Calculated properties

Calculations on the neutral Cu self-interstitial (Cuᵢ) in tetragonal Cu₂As (copper arsenide) (#129) (24-atom supercell, Cu-rich conditions) with r2SCAN+rVV10 (remark: doubtful: it includes the strain energy of another functional's geometry) yield a formation energy E_f of 0.99 eV.
With PW91, we obtain for neutral C on the Si site (C_Si) (next to 4 Ge) in trigonal Ge₅Si₂C (#156) (32-atom supercell, -0.5% in-plane biaxial strain, (0001)-oriented in the ordered crystal's frame, pure-element reservoirs) (remark: doubtful: it includes the strain energy of another functional's geometry) a formation energy E_f of 1.09 eV.
With r2SCAN+rVV10, we obtain for a neutral Sb vacancy in K2SbNbO6 (Pmm2) (40-atom cell, from the pure elements) (remark: doubtful: it includes the strain energy of another functional's geometry) a formation energy E_f of 12.75 eV.
Calculations on neutral Si on the Ge site (Si_Ge) (site 2 of 2) in monoclinic Ge₂SiN₄ (#9) (supercell size: 28 atoms, reference: pure elements) with SCAN (remark: doubtful: it includes the strain energy of another functional's geometry) yield a formation energy E_f of -2.28 eV.
With DFT-PBE, we obtain for a neutral H interstitial in AlB2-type TaB2 (P6/mmm) (under +0.75% of biaxial strain in the (0001) plane, 24-atom cell, B-rich) a formation energy E_f of 2.58 eV.
With PET-OMat-S+D3(BJ) (machine-learned potential), we obtain for a neutral S vacancy (V_S) (site 4 of 5) in trigonal Mo₄S₅Te₃ (#156) (supercell size: 36 atoms, reference: pure elements) a formation energy E_f of 3.51 eV.
With SevenNet-l3i5 (machine-learned potential), we obtain for a neutral O vacancy (V_O) (next to 2 Hf and 1 Sn) in orthorhombic Hf₂TiSnO₈ (hafnium titanium tin oxide) (#71) (supercell size: 24 atoms, reference: pure elements) a formation energy E_f of 4.88 eV.
With DFT-PBEsol, we obtain for a neutral Na vacancy (V_Na) in tetragonal Na₂MgZnAs₂ (sodium magnesium zinc arsenide) (#115) ((001) biaxial strain ε = -2%, 24-atom cell, relative to the pure elements) a formation energy E_f of 1.51 eV.
With SevenNet-0 (machine-learned potential), we obtain for a neutral Al vacancy (V_Al) in tetragonal Pt-Cu-Al compound PtCuAl₄ (#97) (supercell size: 24 atoms, reference: pure elements) a formation energy E_f of 0.73 eV.
Calculations on a neutral C vacancy (V_C) in hexagonal KMo₂AgC₂ (potassium molybdenum silver carbide) (#187) (supercell size: 24 atoms, reference: pure elements) with SevenNet-0 (machine-learned potential) yield a formation energy E_f of 0.95 eV.
Calculations on a neutral Be-on-Ir antisite in LiBeIrCu (F-43m) (32-atom cell, from the pure elements) with DFT (r2SCAN) yield a formation energy E_f of 1.24 eV.
With DFT-PBE, we obtain for a neutral In vacancy (V_In) in spinel CdIn₂O₄ (#227) (supercell size: 28 atoms, reference: pure elements) a formation energy E_f of 8.27 eV.
Calculations on the neutral Cu self-interstitial (Cuᵢ) in CuAu-ordered CuInSe₂ (supercell size: 32 atoms, reference: pure elements) with r2SCAN+D4 yield a formation energy E_f of 2.01 eV.
With DFT-PBE, we obtain for a neutral Si vacancy (V_Si) (next to 4 Pt and 2 Ti) in monoclinic Ti₄Pt₃NiSi₈ (titanium platinum nickel silicide) (#6) (supercell size: 32 atoms, reference: pure elements) a formation energy E_f of 1.25 eV.
Calculations on a neutral W vacancy (V_W) in orthorhombic W₂MoSi₆ (tungsten molybdenum silicide) (#21) (supercell size: 36 atoms, reference: pure elements) with DFT-PBEsol yield a formation energy E_f of 2.45 eV.
With MACE-MPA-0 (machine-learned potential), we obtain for neutral Si on the Ge site (Si_Ge) in cubic Si₄Ge₃C (#215) (supercell size: 32 atoms, reference: pure elements) a formation energy E_f of -0.12 eV.